Calculated properties

formula	system	functional	remark	Br 4p character of the vertically ionized orbital [%]	Cr 3d character of the vertically ionized orbital [%]	root-mean-square (RMS) radius of the orbital from which the electron is removed in vertical ionization [Å]
gaseous CrBr4	name: chromium tetrabromide	ωB97M-V//ωB97X-D3(BJ)	spin-contaminated	51	46	1.8